DFT results

Crystal, Case, Functional, Remark, Result
bare Cu(111), "reaction C6H9* + H2O → BuCCH + OH* at a full inhibitor layer of 1-hexyne (bound by BuCCH → C6H9* + ½ H2; 6.1 per nm²), 1.48 nm² cell, gas at 10 Pa", transition-state theory on optB88-vdW//r2SCAN+rVV10, r2SCAN+rVV10 missed its lab check on layers' densities and losses; includes a rearrangement of the surface, Arrhenius activation energy of the surface reaction starting from the adsorbed state at 250 °C 0.77 eV; decadic logarithm of the rate coefficient in s⁻¹ for reaction out of the adsorbed state at 250 °C 3.5
amorphous HfO2 with 6.7 OH per nm², "reaction C5H7O2* + H2O → Hacac + OH* at a full inhibitor layer of acetylacetone (enol) (bound by Hacac + OH* → C5H7O2* + H2O; 3.3 per nm²), 1.19 nm² cell", r2SCAN+rVV10, this method missed its lab check on layers' densities and losses; one patch of a glass that a learned potential made, ΔEr for non-interacting reactants going to non-interacting products 0.71 eV
a-Al₂O₃ at 7.2 OH nm⁻² with surface-bound O-Ru(EtCp)* from the Ru(EtCp)(pyrrolyl) + O-H* ligand-exchange step with pyrrole elimination, "H2 adsorbed, 1.11 nm² cell, gas at 10 Pa", transition-state theory on HSE06-D3(BJ)//r2SCAN+rVV10, not checked against measurements; one patch of a glass that a learned potential made; the precursor's own reaction is doubtful; the reference surface relaxed to a lower form; the slab has a lower form, "common logarithm of the fraction of sites occupied by the intact molecule at equilibrium at 250 °C, disregarding reactions -8.5"
clean W(110), "reaction [C6H5FN]* + HfCl4 → Cl* + [C6H5FN]HfCl3* at a full inhibitor layer of FC6H4NH2 (bound by FC6H4NH2 → C6H5NF* + ½ H2; 2.7 per nm²), 1.48 nm² cell, gas at 10 Pa", transition-state theory on r2SCAN+rVV10, "not checked against measurements; an unconfirmed saddle; other bonds change too; the product can fall back, so it assumes a further step that takes 1 s; the true top may be higher; with estimated vibrations", "log10 of the net turnover frequency in s⁻¹ at 150 °C, neglecting competing reactions 4.2"
clean Ru(0001), "reaction [C6H9]* + RuO4 → [C6H9]O2RuO2* at a full inhibitor layer of 1-hexyne (bound by BuCCH → C6H9* + ½ H2; 6.3 per nm²), less one molecule per cell,, 1.57 nm² cell, gas at 10 Pa", transition-state theory on rev-vdW-DF2//r2SCAN+rVV10, "not checked against measurements; from a constrained structure, not a true saddle; the adsorbed precursor is ionized, so this holds only at about one per cell; the rate leaves out the wait in a deeper state, so may be far too fast; the top may be a constrained point on the way into the layer; with estimated vibrations", Arrhenius activation energy of the surface reaction starting from the adsorbed state at 250 °C 0.38 eV; decadic logarithm of the rate coefficient in s⁻¹ for reaction out of the adsorbed state at 250 °C 8.4
amorphous SiO₂ with 4.1×10¹⁴ OH/cm², "reaction O-H* + Cu(hfac)2 → O-Cu(hfac)* + Hhfac (Cu(hfac)2 = bis(hexafluoroacetylacetonato)copper) at a full inhibitor layer of (dimethylamino)trimethylsilane (bound by SiMe3(NMe2) + H* → SiC3H9* + C2H7N; 2.8 per nm²), less one molecule per cell,, 1.45 nm² cell, gas at 10 Pa", transition-state theory on rev-vdW-DF2//r2SCAN+rVV10, not checked against measurements; an unconfirmed saddle; one patch of a glass that a learned potential made; the slab has a lower form; with estimated vibrations, Arrhenius activation energy of the surface reaction starting from the adsorbed state at 250 °C 1.30 eV; decadic logarithm of the rate coefficient in s⁻¹ for reaction out of the adsorbed state at 250 °C -0.3; log10 of the rate constant of the reverse reaction in s⁻¹ at 250 °C 10.8; log10 of the reactive sticking coefficient at 250 °C -11.8
bare TiN(100) slab, "reaction C4H10N* + H2 → BuNH2 + H* at a full inhibitor layer of butylamine (bound by BuNH2 → C4H10N* + ½ H2; 5.6 per nm²), 1.78 nm² cell", r2SCAN+rVV10, -, QTAIM charge of the reacting Ti atom at the transition state 2.01 e; QTAIM charge of the reacting N atom at the transition state -1.18 e
θ-TaN(0001) with 1 ML NH on the next-layer N sites, "reaction N-H* + Hf(NMe2)4 → N-Hf(NMe2)3* + HNMe2 (Hf(NMe2)4 = tetrakis(dimethylamido)hafnium), 0.89 nm² cell, gas at 10 Pa", transition-state theory on rev-vdW-DF2//r2SCAN+rVV10, this method missed its lab check on sticking probabilities; crowded by its periodic images; its electronic state is in doubt, log10 of the reactive sticking coefficient at 250 °C -12.5
"hydroxylated monoclinic ZrO2(-111), with 4.5 bridging OH per nm², carrying the product of O-H* + MoO2(acac)2 → O-MoO2(acac)* + Hacac", "reaction MoO2(acac)* + H2 → MoHO(OH)(acac)*, 1.33 nm² cell", r2SCAN+rVV10, -, dTS(H–O) of the bond formed in the reaction 1.25 Å; dTS(Mo–H) of the bond formed in the reaction 1.95 Å; transition-state distance of the cleaved H-H bond 1.00 Å; lower bound on ν_imag of the transition state 1378 cm-1
disordered RuO₂ on Ru(0001) with an OH density of 3.8 nm⁻² (ruthenium native-oxide model), "reaction O-H* + AlMe3 → O-AlMe2* + CH4 (AlMe3 = trimethylaluminium), 1.57 nm² cell", RPBE//r2SCAN+rVV10, not checked against measurements; its electronic state is in doubt; one patch of a glass that a learned potential made; the reference surface relaxed to a lower form, "reaction energy from the separated reactants to the adsorbed products -1.19 eV; ΔEr for non-interacting reactants going to non-interacting products -1.03 eV; ΔE, separated reactants → separated products, annealed surface -1.14 eV; desorption energy E_des of the gas-phase product 0.16 eV"